DFT results

1. surface reaction *HCl → *Cl + *H on the Mo(110) surface already carrying 8.0 chlorine atoms per nm², A = 1.12 nm²: rev-vdW-DF2 (remark: this method missed its lab check on clean surfaces' barriers; the layer rearranges into a higher form than its reference, and a lower one may exist; the saddle is mainly another motion than the bond's breaking) activation barrier from the adsorbed reactant 0.40 eV, reverse activation barrier from the separately adsorbed products 1.78 eV
2. reaction MoH2Cp2* → MoHCp2* + H* on Si-terminated tetragonal MoSi2(112): optB88-vdW//rev-vdW-DF2 (remark: the same calculation in rev-vdW-DF2 missed its lab check) activation barrier from the adsorbed reactant 0.42 eV, energy of the transition state relative to the gas-phase reactant -0.99 eV
3. CH3CH(CH3)CH(CH3)CH3* dissociation to CH3CH(CH3)C(CH3)CH3* + H* at the (0001) surface of ruthenium: r2SCAN+rVV10//rev-vdW-DF2 (remark: the same calculation in rev-vdW-DF2 missed its lab check) activation barrier from the adsorbed reactant 0.79 eV, energy of the transition state relative to the gas-phase reactant -0.11 eV
4. TiF4(ads) → TiF3(ads) + F(ads) on Al-terminated Al3Ti(110): rev-vdW-DF2 (remark: this method missed its lab check) activation barrier from the adsorbed reactant 1.02 eV, energy of the transition state relative to the gas-phase reactant -1.32 eV
5. decomposition of surface-bound Rh(CH2CHCH2)3 to surface-bound Rh(CH2CHCH2)2(CH2CHCH) and H on Rh(111) with 3.8 coadsorbed NH per nm², A = 1.57 nm²: r2SCAN+rVV10//rev-vdW-DF2 (remark: the same calculation in rev-vdW-DF2 missed its lab check on clean surfaces' barriers; the slab's lower magnetic state isn't used) activation barrier from the adsorbed reactant 0.82 eV
6. reaction Al(CH3CH(CH2)CH3)2(dmap)* → Al(CH3CH(CH2)CH3)2* + dmap* on Al-terminated θ-CuAl2(001), dmap: 1-dimethylamino-2-propoxide: RPBE//rev-vdW-DF2 (remark: the barrier may be too low, as DFT didn't follow the whole path; DFT didn't follow the whole path; the reactant is unbound in this method, so this means little) activation barrier from the adsorbed reactant 0.56 eV
7. the reaction Ta(NH3)I* → TaI* + NH3* on N-terminated ε-TaN(10-11): r2SCAN+rVV10//rev-vdW-DF2 (remark: the same calculation in rev-vdW-DF2 missed its lab check) activation barrier from the adsorbed reactant 0.66 eV
8. CH3C(CH2)NCHC(ads) → CH2C(CH2)NCHC(ads) + H(ads) on Si-terminated NiSi2(111): rev-vdW-DF2 (remark: this method missed its lab check) activation barrier from the adsorbed reactant 0.67 eV